Computed values

vdW-DF-C09 gives the (100) surface of ZrMnPt2 [I-4m2] (5.9 Å film) a density of states within about 0.2 eV of the Fermi energy of 0.948 states/eV per atom, a spin polarization near the Fermi level of -11.06 % and a max. atomic spin moment ms of 3.903 μ_B.

PET-OMat-S (machine-learned potential) gives a neutral vacant Ge site (Vac_Ge) (next to 3 Au and 1 Ge) in monoclinic barium gold germanide Ba4Au5Ge3 [#8] (36 atoms per supercell, pure elements as reference) a defect formation energy of 1.1 eV.